First-principles data

Bi4Hg3Sb2 [P-1], (011) surface plane by r2SCAN+rVV10 → surface energy 0.4 J/m²